{"formula": "aqueous cleavage of the Si-H bond of Si-H on the dimer of a nine-atom cage cut from Si(100) and capped with H (a cluster model of silicon) by water", "case": "3 further explicit waters, in pure water, associative path", "xc": "LC-ωPBE-D3(BJ)/SMD//B3LYP-D4", "remark": "this method missed its lab check", "complexation free energy at 25 °C (reactant complex minus separated reactants) [kJ mol⁻¹]": 19.8, "free energy of the adduct intermediate relative to the isolated reactants at 25 °C [kJ mol⁻¹]": 123.1, "relative Gibbs free energy of transition state 2 at 25 °C (Si–H bond cleavage plus 2 H transfers, separated reactants = 0) [kJ mol⁻¹]": 140.4, "ΔG(separated reactants → product complex) at 25 °C [kJ mol⁻¹]": -18.3}
{"formula": "aqueous cleavage of the Si-O bond of Si(OSi(OH)3)2(OH)-OSi(OH)3 (a cluster model of SiO2) by acid hydrolysis with H3O⁺", "case": "3 further explicit waters, etchant at 1 mol/L, associative path", "xc": "ωB97M-V/C-PCM//B3LYP-D4", "remark": "this method missed its lab check; probably too high, as the hydronium must stay beside the bond", "complexation free energy at 25 °C (reactant complex minus separated reactants) [kJ mol⁻¹]": 32.2, "Gibbs free energy change at 25 °C from the separated reactants to transition state 1 (Si-O bond-forming step) [kJ mol⁻¹]": 99.5, "free energy of intermediate 1 (adduct) at 25 °C with respect to the separated reactants [kJ mol⁻¹]": 97.1, "G_rel of intermediate 2 (adduct, 25 °C, reference: reactants at infinite separation) [kJ mol⁻¹]": 88.9, "free energy of the third transition state (Si-O bond breaking with hydrogen transfer) with respect to the isolated reactants at 25 °C [kJ mol⁻¹]": 89.8, "ΔG(separated reactants → product complex) at 25 °C [kJ mol⁻¹]": 48.9}
{"formula": "wet-etch step in which aqueous F⁻ breaks the SiH(OH)-Si bond on a Si(100)-like edge of the H-capped Si10 cage", "case": "3 further explicit waters, etchant at 1 mol/L, associative path", "xc": "PBE0-D3(BJ)/SMD//B3LYP-D4", "remark": "this method missed its lab check", "complexation free energy at 25 °C (reactant complex minus separated reactants) [kJ mol⁻¹]": 14.9, "Gibbs free energy change at 25 °C from the separated reactants to transition state 1 (Si-F bond-forming step) [kJ mol⁻¹]": 57.1, "free energy of intermediate 1 (adduct) at 25 °C with respect to the separated reactants [kJ mol⁻¹]": 30.2, "relative Gibbs energy ΔG of INT2 (bond cleaved, incoming group bound to the central atom, 25 °C, separated reactants as zero) [kJ mol⁻¹]": 38.7, "ΔG(separated reactants → H-transfer TS3) at 25 °C [kJ mol⁻¹]": 45.3, "ΔG(separated reactants → product complex) at 25 °C [kJ mol⁻¹]": -20.8}
{"formula": "the aqueous oxidation of the Si-Si bond of Si(OSiH3)(SiH3)2-SiH3 (a cluster model of silicon under its native oxide) by peracetic acid", "case": "3 further explicit waters, etchant at 1 mol/L, multistep oxidation", "xc": "LC-ωPBE-D3(BJ)/SMD//B3LYP-D4", "remark": "this method missed its lab check", "complexation free energy at 25 °C (reactant complex minus separated reactants) [kJ mol⁻¹]": 23.3, "free energy of the adduct intermediate relative to the isolated reactants at 25 °C [kJ mol⁻¹]": 72.3, "G(TS2) − G(separated reactants) for Si–O bond making, Si–Si and O–O bond breaking and H transfer at 25 °C [kJ mol⁻¹]": 114.2, "ΔG(separated reactants → product complex) at 25 °C [kJ mol⁻¹]": -490.5}
{"formula": "the aqueous cleavage of the Zr-N bond of Zr(OH)3-NH2 (a cluster model of the oxidised surface of a nitride of Zr) by HF2⁻", "case": "3 further explicit waters, etchant at 1 mol/L, a path on which the metal first binds the new group", "xc": "ωB97M-V/SMD//B3LYP-D4", "remark": "this method missed its lab check; includes the metal's uptake of water; the metal may hold too few waters", "complexation free energy at 25 °C (reactant complex minus separated reactants) [kJ mol⁻¹]": -94.8, "Gibbs free energy change at 25 °C from the separated reactants to transition state 1 (Zr-F bond-forming step) [kJ mol⁻¹]": -62.5, "Gibbs energy change at 25 °C from the separated reactants to the first intermediate (bond uncleaved, metal bearing a new group other than water) [kJ mol⁻¹]": -134.2, "Gibbs free energy of TS2 (Zr–F bond formation) relative to the separated reactants at 25 °C [kJ mol⁻¹]": -106.8, "Gibbs free energy change at 25 °C from the separated reactants to the second intermediate, with the bond intact and a new non-water ligand on the metal center [kJ mol⁻¹]": -161.5, "free energy of the third transition state (Zr-N bond breaking) with respect to the isolated reactants at 25 °C [kJ mol⁻¹]": -117.1}
{"formula": "hydrolysis of the Si–N bond in the SiCN cluster model Si(NH2)3-N(CH3)SiH3 by H2O in aqueous solution", "case": "3 further explicit waters, in pure water, associative path", "xc": "ωB97M-V/C-PCM//B3LYP-D4", "remark": "this method missed its lab check", "complexation free energy at 25 °C (reactant complex minus separated reactants) [kJ mol⁻¹]": 20.4, "Gibbs free energy change at 25 °C from the separated reactants to transition state 1 (Si-O bond-forming step) [kJ mol⁻¹]": 90.4, "free energy of intermediate 1 (adduct) at 25 °C with respect to the separated reactants [kJ mol⁻¹]": 12.5, "ΔG(separated reactants → TS2) at 25 °C (H transfer) [kJ mol⁻¹]": 39.5, "G_rel of intermediate 2 (adduct, 25 °C, reference: reactants at infinite separation) [kJ mol⁻¹]": 25.7, "ΔG(separated reactants → H-transfer TS3) at 25 °C [kJ mol⁻¹]": 68.6}
{"formula": "HCl-induced splitting of ZrF3-OZr(OH)3 (ZrO2 model cluster) at its Zr–O bond under aqueous conditions", "case": "3 further explicit waters, etchant at 1 mol/L, its parts already together, a path on which the metal first binds the new group", "xc": "LC-ωPBE-D3(BJ)/SMD//B3LYP-D4", "remark": "this method missed its lab check; includes the metal's uptake of water; the metal may hold too few waters; forms with a further bridge, which can be much lower, were left out", "complexation free energy at 25 °C (reactant complex minus separated reactants) [kJ mol⁻¹]": -94.5, "Gibbs free energy change at 25 °C from the separated reactants to transition state 1 (Zr-Cl bond-forming step) [kJ mol⁻¹]": -79.0, "G(intermediate) − G(separated reactants) at 25 °C (bond intact, new non-aqua ligand on the metal) [kJ mol⁻¹]": -129.2, "Gibbs energy of the Zr–O cleavage transition state (TS2) at 25 °C measured from the reactants at infinite separation [kJ mol⁻¹]": -71.9, "ΔG(separated reactants → product complex) at 25 °C [kJ mol⁻¹]": -89.2}
{"formula": "the aqueous oxidation of the Ge-Ge bond of GeHF2-GeH3 (a cluster model of germanium) by HO2⁻", "case": "3 further explicit waters, etchant at 1 mol/L, multistep oxidation", "xc": "r2SCAN-D4/SMD//B3LYP-D4", "remark": "this method missed its lab check", "complexation free energy at 25 °C (reactant complex minus separated reactants) [kJ mol⁻¹]": 19.7, "free energy of the adduct intermediate relative to the isolated reactants at 25 °C [kJ mol⁻¹]": -32.7, "G(TS2) − G(separated reactants) for Ge–O bond making, Ge–Ge and O–O bond breaking and H transfer at 25 °C [kJ mol⁻¹]": 0.6, "ΔG(separated reactants → product complex) at 25 °C [kJ mol⁻¹]": -421.5}
{"formula": "Ge(SiH3)F2-H + H2O2 reaction (aqueous Ge-H oxidation, cluster model of SiGe)", "case": "3 further explicit waters, etchant at 1 mol/L, multistep oxidation", "xc": "r2SCAN-D4/SMD//B3LYP-D4", "remark": "this method missed its lab check", "complexation free energy at 25 °C (reactant complex minus separated reactants) [kJ mol⁻¹]": 17.3, "free energy of the adduct intermediate relative to the isolated reactants at 25 °C [kJ mol⁻¹]": 28.9, "relative free energy ΔG of transition state 2 (H–O formation with rupture of Ge–H and O–O) at 25 °C with the separated reactants taken as zero [kJ mol⁻¹]": 82.1, "ΔG(separated reactants → product complex) at 25 °C [kJ mol⁻¹]": -367.3}
{"formula": "the aqueous cleavage of the In-N bond of In(OH)F(H2O)-NHIn(OH)2(H2O) (a cluster model of InN) by HF2⁻", "case": "3 further explicit waters, etchant at 1 mol/L, a path on which the metal first binds the new group", "xc": "PBE0-D3(BJ)/SMD//B3LYP-D4", "remark": "this method missed its lab check; includes the metal's uptake of water; the metal may hold too few waters; forms with a further bridge, which can be much lower, were left out", "complexation free energy at 25 °C (reactant complex minus separated reactants) [kJ mol⁻¹]": -36.2, "Gibbs free energy change at 25 °C from the separated reactants to transition state 1 (In-F bond-forming step) [kJ mol⁻¹]": -8.5, "Gibbs energy change at 25 °C from the separated reactants to the first intermediate (bond uncleaved, metal bearing a new group other than water) [kJ mol⁻¹]": -48.5, "Gibbs free energy of TS2 (In–F bond formation) relative to the separated reactants at 25 °C [kJ mol⁻¹]": -22.8, "Gibbs free energy change at 25 °C from the separated reactants to the second intermediate, with the bond intact and a new non-water ligand on the metal center [kJ mol⁻¹]": -54.8, "free energy of the third transition state (In-N bond breaking) with respect to the isolated reactants at 25 °C [kJ mol⁻¹]": 15.2}
{"formula": "the aqueous cleavage of the Si-O bond of SiF3-OSiF3 (a cluster model of SiO2) by HF with H3O⁺", "case": "3 further explicit waters, etchant at 1 mol/L, its parts already together, associative path", "xc": "PBE0-D3(BJ)/SMD//B3LYP-D4", "remark": "this method missed its lab check", "complexation free energy at 25 °C (reactant complex minus separated reactants) [kJ mol⁻¹]": 39.3, "free energy of intermediate 1 (adduct) at 25 °C with respect to the separated reactants [kJ mol⁻¹]": 23.1, "Gibbs free energy of TS2 (Si–O bond formation) relative to the separated reactants at 25 °C [kJ mol⁻¹]": 37.2, "G_rel of intermediate 2 (adduct, 25 °C, reference: reactants at infinite separation) [kJ mol⁻¹]": 32.0, "ΔG(separated reactants → H-transfer TS3) at 25 °C [kJ mol⁻¹]": 46.1, "relative Gibbs energy of intermediate 3 (adduct, 25 °C, separated reactants = 0) [kJ mol⁻¹]": 38.8}
{"formula": "the aqueous cleavage of the Si-O bond of Si(OH)2-O in the ring Si(OH)2O(SiH2O) (a cluster model of strained SiO2) by HF", "case": "3 further explicit waters, etchant at 1 mol/L, associative path", "xc": "DLPNO-CCSD(T)/CBS//B3LYP-D4 plus ωB97M-V/SMD solvation", "remark": "this method missed its lab check", "complexation free energy at 25 °C (reactant complex minus separated reactants) [kJ mol⁻¹]": 19.8, "Gibbs free energy change at 25 °C from the separated reactants to transition state 1 (Si-F bond-forming step) [kJ mol⁻¹]": 36.7, "free energy of the adduct intermediate relative to the isolated reactants at 25 °C [kJ mol⁻¹]": -13.3, "ΔG(separated reactants → product complex) at 25 °C [kJ mol⁻¹]": -107.1}